DFT results

r²SCAN+rVV10 run on Zn3CoTe5 in P63/mmc finished: density = 6.25 g/cc, formation energy ΔE_cp relative to the most competing phases = 250 meV atom⁻¹, E_coh = 2.68 eV/atom, N(E_F) = 0.47 per eV per atom
DFT (r2SCAN) run on CuRh(SO4)2 in C2/m, (10-1) face finished: vacuum work function = 6.58 eV